DFT results

| formula | system | method | remark | result |
|---|---|---|---|---|
| amorphous SiO2 with 4.1 OH per nm² | band of the rock of CH3 bonded to Si (the 2nd highest in wavenumber of 3 such; one mode per cell) at the reacting site before the step O-H* + O-SiMe2(NMe2)* → (O)2SiMe2* + HNMe2 (earlier: SiMe2(NMe2)2 binds at O-H and loses NMe2 as HNMe2), 1.5 nm² cell | DFT (PBEsol) | not checked against measurements; one small patch, and a learned potential made the glass; rough, from few k-points | in-plane infrared intensity I_x + I_y per cell 6.3 km/mol |
| bare Si(100), with buckled dimers (p(2×2)) | band of the antisymmetric C-H stretch of CH3 bonded to Si (6 modes per cell) at the reacting site after the step SiMe3(NMe2) → SiMe3* + NMe2*, 1.2 nm² cell | rev-vdW-DF2 | not checked against measurements; the product may have lower forms | IR intensity per cell with the field normal to the surface 12 km/mol |
| β-Si3N4(0001) with 6.0 Si-H and 6.0 NH per nm² | band of the bend of SiH bonded to three N (mixed with the antisymmetric Si-N stretch of NH bonded to two Si; the higher in wavenumber of 2 such; 3 modes per cell), 1.5 nm² cell | r²SCAN+rVV10 | not checked against measurements; less sure, as it couples to atoms that were held | IR intensity per cell with the field normal to the surface 40 km/mol |